{"compound": "Pd₃Si", "space_group": "Pm-3m, #221", "system": "at the lattice parameters of Ni₃Si", "method": "SCAN", "density of electronic states g(E) within roughly 0.2 eV on either side of the Fermi level [states/eV per atom]": 0.238, "mean Fermi speed [10⁵ m/s]": 3.693}
{"compound": "TiPdZnAl", "space_group": "F-43m", "method": "PBEsol", "theoretical bandgap [eV]": 0.00}
{"compound": "tungsten monohydride (WH)", "space_group": "P6₃/mmc, #194", "method": "HSE06", "density of electronic states g(E) within roughly 0.2 eV on either side of the Fermi level [states/eV per atom]": 0.254, "mean Fermi speed [10⁵ m/s]": 4.757}
{"compound": "Al₃PAsSb", "space_group": "C222, #21", "method": "evGW0@r2SCAN", "theoretical smallest valence-to-conduction band gap at the same k-point [eV]": 1.688}
{"compound": "A15 Nb₃In", "system": "+1% biaxial strain parallel to (110), zero out-of-plane strain", "method": "LDA", "density of electronic states g(E) within roughly 0.2 eV on either side of the Fermi level [states/eV per atom]": 1.566, "strain energy [meV/atom]": 3.977, "average in-plane stress (σ_xx + σ_yy)/2 (tensile > 0) [GPa]": 3.308}
{"compound": "In3GaSb4", "space_group": "R-3m", "method": "PBEsol", "bulk modulus [GPa]": 58}
{"compound": "Rh₁₀SnPb", "space_group": "C2/m, #12", "method": "LDA", "density of electronic states g(E) within roughly 0.4 eV on either side of the Fermi level [states/eV per atom]": 1.190}
{"compound": "CsBaSrO₆I", "space_group": "R3, #146", "method": "r2SCAN", "elastic stiffness coefficient c44 [GPa]": 17.06, "highest zone-center phonon frequency of the computed cell [cm⁻¹]": 695.7, "formation energy referenced to the R3 phases of CsSr₂O₆I and CsBa₂O₆I [meV/atom]": -0.269, "ν_H": 0.307, "polycrystalline longitudinal elastic wave velocity v_l [km s⁻¹]": 4.067, "isotropic aggregate V_S [km s⁻¹]": 2.146}
{"compound": "Mg₃ZnO₄", "space_group": "R-3m, #166", "system": "ε_[0001] = -1.5%, uniaxial", "method": "DD-r2SCANH", "theoretical smallest valence-to-conduction band gap at the same k-point [eV]": 6.914}
{"compound": "ThOHI", "space_group": "R-3m, #166", "method": "r2SCAN+D3(BJ)", "density [g cm⁻³]": 7.865, "mean nearest-neighbor separation [Å]": 2.534, "unit cell dimension a [Å]": 3.992, "c-axis length [Å]": 34.50, "average of the 7 shortest interatomic distances from the I site [Å]": 3.263}
{"compound": "Ni3Ag2AuIn6", "space_group": "R-3", "method": "PET-OMat-S (machine-learned potential)", "bulk modulus [GPa]": 66}
{"compound": "Fr₂Ga₂Sb₂O", "space_group": "C2/m, #12", "method": "PBEsol", "mean atomic volume [Å^3/atom]": 30.6}
{"compound": "BeMg3SeTeS2", "space_group": "Cm", "system": "-1.6% uniaxial strain along [010]", "method": "PET-OMat-S+D3(BJ) (machine-learned potential)", "strain energy [meV/atom]": 1.111, "tension-positive uniaxial stress [GPa]": -0.973}
{"compound": "Cs₂AuAs", "space_group": "Cmcm, #63", "system": "pressurized to 6 GPa", "method": "r2SCAN", "remark": "doubtful", "average electronic part of the relative permittivity": 7.879, "n_avg (long-wavelength limit, mean over directions)": 2.807}
{"compound": "CaZrNb2B8", "space_group": "Immm", "method": "PBEsol", "ΔH_f [eV per atom]": -0.77}
{"compound": "ZnCrF₆", "space_group": "R-3, #148", "method": "LDA+U", "remark": "doubtful: it relaxed to a cell whose proportions differ from the given one's by over 8%", "mean atomic volume [Å^3/atom]": 10.6}